Calculated properties

r²SCAN predicts that the (11-1) face of Dy₅MoB₆O₁₈ (space group P-1) (on: cation) has an O adsorption energy at a metal or metalloid cation site of -1.21 eV.
r2SCAN+U gives the (010) face of W₄RuMg₃O₁₆ (space group P2/c) (on: cation) an O adsorption energy at a metal or metalloid cation site of -0.17 eV.
r2SCAN+U predicts that the (100) face of Ti₅Cu₂O₁₁ (space group P-1) (on: cation) has an O adsorption energy at a metal or metalloid cation site of 1.21 eV.
r2SCAN+U predicts that the (11-2) face of VO₂ (space group C2/c) (on: cation) has an O adsorption energy at a metal or metalloid cation site of 1.00 eV.